DFT results

Q: What does HSE06 give for SnSi3Ge4 (space group Amm2) (-1.2% biaxial strain in the (001) plane)?
A: The calculated energy gap is 0.52 eV.

Task: estimate the r2SCAN+D3(BJ)-ATM result for lisitsynite (KBSi2O6) (at 1.5 GPa).
Answer: calculated E_g (direct) 6.444 eV

Task: estimate the SevenNet-0 (machine-learned potential) result for PdAu4Cu3Sn4 (space group C2/m) (-1.2% uniaxial strain along [001]).
Answer: ΔE vs. the undeformed cell 0.373 meV per atom and σ (uniaxial, tension positive) -0.525 GPa

Q: What does PBEsol give for BPO4 (space group P1)?
A: The total-energy difference E − E(ordered P3121) is 99.11 meV per atom.

Task: estimate the PET-OMat-S (machine-learned potential) result for Ti5TaC4Si2 (space group P-3m1, #164).
Answer: formation energy -0.85 eV/atom

Q: What does r²SCAN give for HfZrN (hafnium zirconium nitride) (space group Pm, #6) (+1.5% biaxial strain in the (001) plane, other dimensions held)?
A: The mean nearest-neighbour distance is 2.262 angstrom, the minimum distance from Hf to its nearest neighbors is 2.241 angstrom and the longest Hf bond length in the first coordination shell is 2.276 angstrom.

Q: What does GLLB-SC give for Ga5P2As2Sb (space group Cm, #8)?
A: The calculated E_g (direct) is 1.077 eV.

Task: estimate the PBE result for TiO2(B) (remark: doubtful: it includes the strain energy of another functional's geometry).
Answer: energy relative to the Pbca phase -19.67 meV per atom

Q: What does PBE+rVV10L give for WMoTe4 (space group P-6m2)?
A: The calculated energy gap is 0.74 eV.

Q: What does r²SCAN give for Cd5ZnS5Se (space group P31m)?
A: The B_0 is 61 GPa.

Task: estimate the LDA result for Sr2HfNbO6 (strontium hafnium niobium oxide) (space group P4/mmm, #123).
Answer: calculated energy gap 0.00 eV

Q: What does PBEsol give for InNaGeF6 (space group F-43m, #216)?
A: The formation energy is -2.42 eV/atom.

Task: estimate the vdW-DF2 result for Mg4Zn3O7 (space group R-3m) (R-3m order with 29% unlike pairs) (remark: doubtful: it includes the strain energy of another functional's geometry).
Answer: total-energy difference E − E(ordered R3m) -0.072 meV per atom

Q: What does LDA+U give for CdI2-type VCl2 (space group P-3m1) (remark: not the ground state)?
A: The volume per atom is 20.7 Å³/atom.

Task: estimate the SevenNet-0 (machine-learned potential) result for Si2GeP4 (space group P21/m, #11).
Answer: formation energy 0.04 eV/atom

Q: What does SCAN give for shandite (Pb2Ni3S2) (remark: doubtful: it includes the strain energy of another functional's geometry)?
A: The formation energy is -0.37 eV/atom.

Q: What does LDA give for InB7P8 (space group Imm2, #44)?
A: The calculated energy gap is 0.00 eV.

Q: What does PBE give for a 2D slab of Sn2NbSSe5 (+1% biaxial strain in its plane)?
A: The density of states within about 0.2 eV of the Fermi energy is 0.223 states/eV per atom, the ΔE vs. the undeformed cell is 1.598 meV per atom and the mean in-plane 2D stress (positive = tensile) is 0.666 N/m.

Task: estimate the PBEsol result for rutile NiF2 (+0.8% uniaxial strain along [110]).
Answer: a-axis lattice constant 4.657 angstrom, length of lattice vector c 3.031 angstrom, mass density 4.885 g cm⁻³, mean nearest-neighbour distance 1.991 angstrom, minimum distance from Ni to its nearest neighbors 1.985 angstrom and longest Ni bond length in the first coordination shell 2.001 angstrom
Experimentally, unstrained NiF2 (tetragonal, P42/mnm) has a = 4.651, c = 3.084 Å and a density of 4.7 g/cm³.

Task: estimate the PBEsol result for intermetallic RuCu3 (space group P4/mmm, #123) (remark: without LO-TO splitting).
Answer: highest phonon wavenumber at q = 0 (without LO–TO splitting) 258 cm-1

Q: What does r²SCAN give for ThGeO4 (space group I41/a, #88) (+1.5% biaxial strain in the (001) plane, other dimensions held)?
A: The ΔE vs. the undeformed cell is 7.876 meV per atom and the average in-plane stress (tensile positive) is 6.390 GPa.

Q: What does GFN1-xTB (tight binding) give for Ga4As3Bi (space group Pmm2, #25) (+1.5% biaxial strain in the (001) plane, other dimensions held)?
A: The ΔE vs. the undeformed cell is 3.939 meV per atom and the average in-plane stress (tensile positive) is 1.498 GPa.

Task: estimate the GW (G₀W₀@PBEsol) result for ZrSiO4 (space group Cmmm, #65).
Answer: calculated energy gap 3.24 eV
Measurements on ZrSiO4 (body-centred tetragonal, I41/amd) find a band gap of 6.5 eV (approximate).

Q: What does WC give for WZ AlAs?
A: The Debye temperature from elastic constants is 374.4 K.
As measured, AlAs (cubic, F-43m) has a Debye temperature of 417 K (300 K).